{"compound": "adsorbate-free Mo(110)", "system": "surface Mo atom (bonded to 10 Mo, and to Cl of the adsorbate; 0.1 Å above the adsorbate-free surface's top heavy atom; one of 7 alike) beside the adsorbed product of the step MoCl4* → MoCl3* + Cl* (earlier: MoCl5 dissociates at its bond to Cl), adsorbed at a surface density of 0.89 × 10¹⁴ per cm²", "method": "PBEsol ΔSCF on r2SCAN+rVV10 geometries", "remark": "its lab check passed, but had no case like this; the product may have lower forms", "EB(Mo 3d5/2) (EF = 0, calibrated to one experimental line) [eV]": 227.74, "EB(Mo 3d5/2) − EB(substrate Mo 3d5/2) [eV]": -0.16}